## tetragonal CaIrAlGa<sub>5</sub> in P4mm
SevenNet-0 (machine-learned potential) results
polycrystalline transverse sound velocity: 1.302 km s⁻¹
Debye temperature from elastic constants: 164.0 K

## Mg4Ag3Sn in R-3m, (11-20) surface, 4.7 Å film
DFT (r2SCAN) results
surface energy per unit area: 0.7 J/m²

## Zr3Ge2 in P4/mbm
DFT-PBEsol results
bulk modulus K: 135 GPa

## rhombohedral Mg<sub>2</sub>Cd<sub>3</sub>Se<sub>3</sub>Te<sub>2</sub> in R3m, (11-20) slab, 8.8 Å film
TM results
electron affinity: 3.8 eV

## tetragonal Cs<sub>2</sub>LiAgBr<sub>4</sub> in P4mm
hybrid DFT (HSE06) results
computed electronic band gap: 3.3 eV

## hexagonal ScInS<sub>2</sub> in P6<sub>3</sub>/mmc, (11-20) slab, 7.3 Å film
DFT (r2SCAN) results
computed electronic band gap: 1.6 eV

## CsAuClF2 in C2/m
DFT (r2SCAN) results
computed minimum direct band gap: 1.631 eV

## monoclinic Be<sub>2</sub>ZnTe<sub>3</sub> in Cc, neutral Be on the Zn site, 36-atom cell, from the pure elements
DFT-PBEsol results
E<sub>f</sub>: 0.1 eV